Calculated properties

compound & space group & method & inversion energy by HSE06 (negative if inverted) [eV] & band gap by HSE06 with spin-orbit coupling [eV] & topological band gap by HSE06 [eV] \\
\hline
HfIn4C4 & P-3m1 & HSE06 with spin-orbit coupling & 0.33 & 0.00 & 0.00 \\
stannite AZTS & - & HSE06 with spin-orbit coupling & 1.32 & 1.32 & 0.00 \\
Sn2TeI2 & R-3m, #166 & HSE06 with spin-orbit coupling & 0.94 & 0.94 & 0.00 \\
SnSb2Te4 & R-3m, #166 & HSE06 with spin-orbit coupling & -0.19 & 0.16 & 0.16 \\
Bi2O3 & P-421c & HSE06 with spin-orbit coupling & 2.39 & 2.39 & 0.00 \\
Ag2CdSiO4 & I-4 & HSE06 with spin-orbit coupling & 2.20 & 1.25 & 0.00 \\
Pb3S2Br2 & C2/m, #12 & HSE06 with spin-orbit coupling & 1.43 & 1.43 & 0.00 \\
Ag2HgSiS4 & I-42m, #121 & HSE06 with spin-orbit coupling & 1.66 & 1.51 & 0.00 \\
Ba2Ag2Sn & C2/c, #15 & HSE06 with spin-orbit coupling & -0.19 & 0.00 & 0.00 \\
pyrite-type plumbic oxide & - & HSE06 with spin-orbit coupling & -0.09 & 0.00 & 0.00 \\
beta-As2Te3 & R-3m & HSE06 with spin-orbit coupling & 0.06 & 0.06 & 0.00 \\